{"compound": "(10-10) Al₃Sc₂Zn surface", "space_group": "P6₃/mmc, hexagonal", "system": "13.8 Å thick layer", "method": "HISS", "remark": "doubtful: it includes the strain energy of another functional's geometry", "surface energy [J/m²]": 1.42}
{"compound": "(1 1 0) Pt₈V surface", "space_group": "I4/mmm, tetragonal", "system": "5.9 Å thick layer", "method": "WC", "remark": "doubtful: it includes the strain energy of another functional's geometry", "surface energy [J/m²]": 2.23}
{"compound": "(11-20) As₂MgO₆ surface", "space_group": "P-31m, trigonal", "system": "7.2 Å thick layer", "method": "DFT (r2SCAN)", "surface energy [J/m²]": 1.46}
{"compound": "(11-20) lutetium(III) telluride surface", "space_group": "R-3, rhombohedral", "system": "14.6 Å thick layer", "method": "hybrid DFT (HSE06)", "surface energy [J/m²]": 0.54}
{"compound": "(10-10) AlNb₂V₃ surface", "space_group": "P6₃/mmc, hexagonal", "system": "4.2 Å thick layer", "method": "r2SCAN+rVV10", "surface energy [J/m²]": 2.95}
{"compound": "(0 0 1) O₃Sr₂Zn surface", "space_group": "C2/c, monoclinic", "system": "11.8 Å thick layer", "method": "DFT (LDA)", "remark": "doubtful: it includes the strain energy of another functional's geometry", "surface energy [J/m²]": 1.14}
{"compound": "(0 1 0) AlAs₃In₂ surface", "space_group": "Imm2, orthorhombic", "system": "12.6 Å thick layer", "method": "DFT (r2SCAN)", "surface energy [J/m²]": 0.60}
{"compound": "Sc4AgZn2Al", "space_group": "R-3m", "system": "(10-10) surface, 4.1 Å film", "method": "PET-MAD-S 1.6 (machine-learned potential)", "surface energy [J/m²]": 1.50}
{"compound": "Co2AgAl", "space_group": "P3m1", "system": "(11-20) surface, 4.0 Å film", "method": "DFT (r2SCAN)", "surface energy [J/m²]": 1.60}
{"compound": "(1 0 0) NbScSi surface", "space_group": "P4/nmm, tetragonal", "system": "5.8 Å thick layer", "method": "r2SCAN+rVV10", "remark": "doubtful: it includes the strain energy of another functional's geometry", "surface energy [J/m²]": 2.25}
{"compound": "Pb2HfRuO6", "space_group": "I4/m", "system": "(100) surface, 5.6 Å film", "method": "DFT-PBEsol", "surface energy [J/m²]": 0.96}
{"compound": "(10-10) Al₂CuRu₃ surface", "space_group": "P-3m1, trigonal", "system": "3.6 Å thick layer", "method": "rev-vdW-DF2", "remark": "doubtful: it includes the strain energy of another functional's geometry", "surface energy [J/m²]": 2.52}
{"compound": "(1 0 0) MoV₁₀ surface", "space_group": "C2/m, monoclinic", "system": "5.3 Å thick layer", "method": "DFT (LDA)", "remark": "doubtful: it includes the strain energy of another functional's geometry", "surface energy [J/m²]": 3.22}
{"compound": "Heusler YAu2In", "space_group": "Fm-3m", "system": "(110) surface, 9.7 Å film", "method": "DFT-PBEsol", "surface energy [J/m²]": 1.10}
{"compound": "(0 1 0) Pd₅Zn₆ surface", "space_group": "C2/m, monoclinic", "system": "12.8 Å thick layer", "method": "DFT-PBEsol", "surface energy [J/m²]": 1.28}
{"compound": "RbAgO2", "space_group": "C2/c", "system": "(100) surface, 16.3 Å film", "method": "MS-B86bl", "remark": "doubtful: it includes the strain energy of another functional's geometry", "surface energy [J/m²]": 0.38}
{"compound": "(1 1 0) InPd₂RhSn₂Y₃ surface", "space_group": "Amm2, orthorhombic", "system": "7.1 Å thick layer", "method": "r2SCAN+SOC", "remark": "doubtful: it includes the strain energy of another functional's geometry", "surface energy [J/m²]": 1.39}
{"compound": "(10-10) As₂La₃S surface", "space_group": "P-3m1, trigonal", "system": "11.1 Å thick layer", "method": "DFT (r2SCAN)", "surface energy [J/m²]": 1.59}
{"compound": "L12 Pt3In", "space_group": "Pm-3m", "system": "(311) surface, 6.0 Å film", "method": "r2SCAN+SOC", "remark": "doubtful: it includes the strain energy of another functional's geometry", "surface energy [J/m²]": 1.75}
{"compound": "(1 0 0) MoTa₃ surface", "space_group": "I4/mmm, tetragonal", "system": "4.6 Å thick layer", "method": "EAM (force field)", "surface energy [J/m²]": 2.07}
{"compound": "(11-20) MoTa₇ surface", "space_group": "R-3m, rhombohedral", "system": "11.5 Å thick layer", "method": "SOGGA", "remark": "doubtful: it includes the strain energy of another functional's geometry", "surface energy [J/m²]": 2.80}
{"compound": "(1 1 0) Mg₅Pd₄Sn surface", "space_group": "P4/mmm, tetragonal", "system": "8.8 Å thick layer", "method": "DFT-PBEsol", "surface energy [J/m²]": 1.10}
{"compound": "BaAlSnH", "space_group": "P3m1", "system": "(11-20) surface, 6.9 Å film", "method": "r2SCAN+rVV10", "remark": "doubtful: it includes the strain energy of another functional's geometry", "surface energy [J/m²]": 0.92}
{"compound": "(1 0 0) CoNi₂Zn surface", "space_group": "I4/mmm, tetragonal", "system": "3.5 Å thick layer", "method": "HSE12", "remark": "doubtful: it includes the strain energy of another functional's geometry", "surface energy [J/m²]": 1.34}
{"compound": "CdHgO2", "space_group": "R-3m", "system": "(11-20) surface, 7.0 Å film", "method": "DFT (LDA)", "surface energy [J/m²]": 0.78}
{"compound": "(10-10) AuCo₃Sn₂ surface", "space_group": "P-3m1, trigonal", "system": "14.9 Å thick layer", "method": "DFT (r2SCAN)", "surface energy [J/m²]": 1.00}
{"compound": "(1 0 1) Ge₃La₂O₂Sc₄ surface", "space_group": "I4/mmm, tetragonal", "system": "4.2 Å thick layer", "method": "DFT (LDA)", "remark": "doubtful: it includes the strain energy of another functional's geometry", "surface energy [J/m²]": 1.37}
{"compound": "Ti2TaFe", "space_group": "P4/mmm", "system": "(110) surface, 8.4 Å film", "method": "DFT (r2SCAN)", "surface energy [J/m²]": 2.36}
{"compound": "(0 1 0) CoGa₂Mg surface", "space_group": "P2₁/c, monoclinic", "system": "10.7 Å thick layer", "method": "TM", "remark": "doubtful: it includes the strain energy of another functional's geometry", "surface energy [J/m²]": 1.88}
{"compound": "(0 0 1) orthorhombic perovskite barium hafnium sulfide surface", "system": "3.5 Å thick layer", "method": "SG4", "remark": "doubtful: it includes the strain energy of another functional's geometry", "surface energy [J/m²]": 0.93}
{"compound": "(1 1 0) GaRh₂V surface", "space_group": "P4/mmm, tetragonal", "system": "5.9 Å thick layer", "method": "PET-OMat-S (machine-learned potential)", "surface energy [J/m²]": 1.92}
{"compound": "Mo3InS3", "space_group": "P63/m", "system": "(0001) surface, 4.4 Å film", "method": "DFT (r2SCAN)", "surface energy [J/m²]": 0.90}